DFT results

Compound & Symmetry & System & Theory & Formation energy from the elements [eV atom⁻¹] & experiment \\
\hline
TiN2O2F6 & P-3m1 & - & r2SCAN+rVV10 & -1.96 & - \\
CdGe7Te8 & R3m & - & r2SCAN+rVV10 & -0.08 & - \\
BaCe$_2$O$_2$Te$_2$ & I4/mmm, no. 139 & - & r2SCAN & -2.85 & - \\
AgCd$_2$GaS$_2$Se$_2$ & Cm, no. 8 & - & r2SCAN+rVV10 & -0.59 & - \\
ordered Ta$_{0.5}$Nb$_{0.5}$N & P-6m2, no. 187 & - & r2SCAN & -1.28 & - \\
CuSiP & R3m & - & HSE06 & -0.04 & - \\
FeSb$_2$ & Pnnm, no. 58 & - & r2SCAN & 0.07 & formation enthalpy -15.1 kJ/mol (298 K) \\
CsHTe & I4/m, no. 87 & - & r2SCAN+rVV10 & -0.71 & - \\
O$_6$PbRb$_4$Ti & Amm2, no. 38 & - & r2SCAN+U & -1.99 & - \\
2H-NbSe$_2$ & - & - & r2SCAN & -1.01 & - \\
MoO$_4$Pt$_2$ & C2/c, no. 15 & - & r2SCAN & -1.31 & - \\
4H-GaN & - & - & r2SCAN & -0.63 & - \\
Cu$_3$Li$_2$Na$_3$O$_{12}$Ti$_4$ & P-62m, no. 189 & - & r2SCAN+U & -2.46 & - \\
Hf$_3$K$_2$O$_8$ & P2$_1$/m, no. 11 & - & r2SCAN0 & -3.04 & - \\
Al$_5$BO$_5$ & P3, no. 143 & - & r2SCAN & -2.33 & - \\
F$_3$Hf & Pm-3m, no. 221 & - & r2SCAN+rVV10 & -3.43 & - \\
MgFe2PdO6 & R3 & - & r2SCAN+U & -1.63 & - \\
BeMo$_2$O$_4$ & Ima2, no. 46 & - & r2SCAN+U & -2.13 & - \\
TiZn$_4$ & I4/m, no. 87 & spin-restricted & r2SCAN & -0.03 & - \\
CuKZn$_{12}$ & Fm-3c, no. 226 & - & r2SCAN & -0.11 & - \\
CdP$_2$Sn & P-4m2, no. 115 & - & HSE06 & -0.14 & CdP2Sn (I-42d): formation enthalpy -89.8 kJ/mol \\
Bi$_4$O$_{11}$PbTa$_2$Te & P2/c, no. 13 & - & r2SCAN & -1.91 & - \\
LiAgBi2O4 & Iba2 & - & optB86b-vdW & -1.20 & - \\
Sb$_5$Se$_8$ & F-43m, no. 216 & - & r2SCAN+rVV10 & -0.18 & - \\
O$_6$Pt$_2$V & P4$_2$/mnm, no. 136 & - & r2SCAN+U & -1.34 & - \\
AgOSc$_3$ & Pm-3m, no. 221 & - & r2SCAN & -1.44 & - \\
BiNbO$_6$Rb$_2$ & Fm-3m, no. 225 & - & HSE06 & -1.73 & - \\
Cs$_3$F$_{12}$In$_5$ & Im-3m, no. 229 & - & r2SCAN+rVV10 & -2.49 & - \\
CsHgScSe$_3$ & P3m1, no. 156 & - & HSEsol & -1.27 & - \\
NO$_2$Zr$_5$ & C2/c, no. 15 & - & r2SCAN & -1.94 & - \\
LiCuInI3 & Cmcm & - & vdW-DF3-opt2 & -0.61 & - \\
ordered Rb$_{0.5}$K$_{0.5}$TaO$_3$ & Fm-3m, no. 225 & - & PBEsol & -2.70 & - \\